| Formula | Case | Functional | Shortest bond from adsorbate Al to surface Ir [Å] | Shortest bond from adsorbate Al to surface Al [Å] | Shortest bond from adsorbate N to surface Al [Å] | Longest Al-C bond length within the adsorbate [Å] | Longest Al-N bond length within the adsorbate [Å] | Longest C-N bond length within the adsorbate [Å] |
|---|---|---|---|---|---|---|---|---|
| Al(Me-amd)(CH3) adsorbed on Al/Ir-terminated IrAl(110) | Me-amd: N,N'-dimethylacetamidinate | rev-vdW-DF2 | 2.45 | 2.96 | 2.16 | 2.44 | 2.03 | 1.47 |